Simulation summary

Task: estimate the PBEsol result for F diffusion along the Σ7 (321)[-111] symmetric tilt grain boundary in bcc W (remark: the same calculation in r2SCAN missed its lab check).
Answer: segregation energy from the W lattice interior, most stable bulk site as reference (negative = stable segregation) -3.07 eV